Ce-substituted Pbca Hf0.5Zr0.5O2 (antipolar orthorhombic), Ce/(all cations) = 6.25% (epitaxially strained to the (001) plane of the polar phase at +1% biaxial strain, in its own lowest-energy orientation, single Hf15Zr15Ce2O64 SQS) was studied in DFT-r2SCAN (remark: not checked against measurements), where its computed band gap (counting any defect levels) equals 2.43 eV. the 180° domain wall on (11-20) in wurtzite InN (the armchair inversion boundary, at -2% biaxial strain across the polar axis) was studied in HSE06 on r²SCAN+rVV10 geometries (remark: not checked against measurements; small changes of the gap are unreliable), where its computed band gap (of a single domain, on the supercell's k-mesh) equals 0.71 eV, its computed band gap (with the walls, on the supercell's k-mesh) equals 0.78 eV, its valence band edge relative to a single domain's equals 0.00 eV and its conduction band edge relative to a single domain's equals 0.06 eV. Within DFT (LDA), tetragonal (P42/nmc) HfO2 with Be on 3.12% of the cation sites and compensating vacancies on 1.56% of the O sites (clamped to the polar phase's (111) plane at 0% biaxial strain, in its own lowest orientation, one quasi-random Hf31BeO63 cell) (remark: not checked against measurements; the tetragonal cell is distorted, and is tetragonal only on average) is found to have a computed band gap (counting any defect levels) of 4.36 eV. Mg-doped wurtzite ZnO with Mg on 58.3% of cation sites (no applied stress, one quasirandom Mg28Zn20O48 supercell, lowest-energy route found for polarity inversion of 48 f.u., path unconstrained) was studied in HSE06 on r²SCAN+rVV10 geometries, where its computed band gap (at the transition state) equals 3.95 eV. polar orthorhombic HfO2 (space group 29) with a cation-site Ce fraction of 6.25% ((001)-oriented film at -2% biaxial strain, single Hf30Ce2O64 special quasirandom structure, lowest unconstrained polarization-switching path found for 32 formula units) was studied in HSE06 on r²SCAN+rVV10 geometries, where its computed band gap (at the transition state) equals 4.17 eV. Within HSE06 on r²SCAN+rVV10 geometries, wurtzite Al0.67Sc0.33N with Lu on 8.33% of the cation sites (stress-free, one quasi-random Al28Sc16Lu4N48 cell, uniform polarization reversal through the layered hexagonal structure) is found to have a computed band gap (at the transition state) of 2.49 eV. ZrO2:Sc (Pca2₁, 6.25% cation-site substitution, 1.56% of O sites vacant for charge balance) ((111) epitaxial film, biaxial strain of -3%, alloy modelled by one Zr30Sc2O63 SQS, spatially uniform switching via a tetragonal structure) was studied in HSE06 on r²SCAN+rVV10 geometries, where its computed band gap (at the transition state) equals 5.15 eV. HfO2:Gd (Pca2₁, 6.25% cation-site substitution, 1.56% of O sites vacant for charge balance) (σ = 0, Hf30Gd2O63 SQS (one configuration), homogeneous P reversal through Pbcm, O anions traversing the metal planes) was studied in HSE06 on r²SCAN+rVV10 geometries (remark: 4f levels left out), where its computed band gap (at the transition state) equals 4.84 eV.